Calculated properties

monoclinic Ag2ZnSnTe3S (space group Cm) | r²SCAN+rVV10 | mean Ag on-site force constant: 54 N/m | mean Zn on-site force constant: 79 N/m | mean Sn on-site force constant: 153 N/m | mean Te on-site force constant: 109 N/m | mean S on-site force constant: 122 N/m
tetragonal MgIn2GeN4 (space group I-42m), Mg 2p3/2 | HSE06 | BE relative to the VBM: 47.66 eV
paracostibite cobalt antimony sulfide, 600 K | r²SCAN | lattice thermal conductivity: 7.1 W m-1 K-1 | isotopically pure lattice thermal conductivity: 7.2 W m-1 K-1 | κL at 100 nm grain size: 4.6 W m-1 K-1 | phononic thermal diffusivity: 3.0 mm²/s | ρc_v: 2.40 MJ/(m³ K) | heat-capacity-weighted anharmonic linewidth (% of frequency): 0.91
trigonal C7H3N2NaO6 (space group P3121) | r²SCAN and r²SCAN+rVV10 | ordinary refractive index: 1.664 | nc: 1.692